formula, space group, system, functional, result
Ca₅Bi₃F, I4/mcm, "O_F, under the most favorable growth conditions for the defect", r2SCAN+rVV10 with HSE06 band edges, defect formation enthalpy with the Fermi energy at midgap -0.12 eV
SrAu2Sb, Cmcm, -, r2SCAN meta-GGA, unsigned quadrupole coupling constant (QCC) of Au 158 MHz; max. NQR freq. (Au) 91.0 MHz